Calculated properties

r2SCAN+rVV10 gives CsNpTe₂ [R3̄m, rhombohedral] a hole effective density of states (Nv) at 300 K of 7.4e+18 per cm³, a separation of the two highest valence bands in the VBM spin channel of 0.32 eV and an absolute energy difference between the majority- and minority-spin VBMs of 1.12 eV.